DFT results

DFT (r2SCAN) gives Y2MnCo3 (P63/mmc, #194) a ΔH_f of -0.1 eV/atom.

DFT (r2SCAN) predicts that Sr2PdCu4Ge3 (P-4m2, #115) has a ΔH_f of -0.4 eV/atom.